Calculated properties

Q: What does DFT (r2SCAN) give for TaNb6Al (Cmmm)?
A: The incompressibility is 171 GPa.

Q: What does DFT (r2SCAN) give for Mg6NiPd5 (Cmmm)?
A: The interband imaginary permittivity ε″ at 3 eV is 8.6 and the interband imaginary permittivity ε″ at 5 eV is 3.9.

Task: estimate the DFT (r2SCAN) result for Sc4HfN4 (I4/m).
Answer: absorption cross section per particle volume (C_abs/V) for a small sphere immersed in water, 400 to 700 nm 25 μm²/μm³ and absorption cross section per particle volume (C_abs/V) for a small sphere immersed in water, 700 to 1350 nm 9.7 μm²/μm³

Q: What does DFT (r2SCAN) give for ZrTi2Ir2In3 (Amm2)?
A: The interband imaginary permittivity ε″ at 3 eV is 18 and the interband imaginary permittivity ε″ at 5 eV is 12.

Task: estimate the DFT (r2SCAN) result for Mn5Sb (Cmmm).
Answer: mean Mn Bader volume 14.1 Å3 and mean Sb Bader volume 24.0 Å3

Q: What does r²SCAN+rVV10 give for RbKIn2I4 (P2/m)?
A: The E above hull is 47 meV/atom, the cohesive energy per atom is 2.67 eV/atom, the calculated density is 4.09 g/cm³ and the formation energy with SOC is -1.049 eV/atom.

Q: What does DFT (r2SCAN) give for SrIrCuSi2 (I-4m2)?
A: The volume per atom is 17.6 Å3/atom.

Task: estimate the DFT (r2SCAN) result for LaScGe2 (Pnma).
Answer: λ_dip (reflectance) 650 nm and reflectance R(λ_dip) 41 %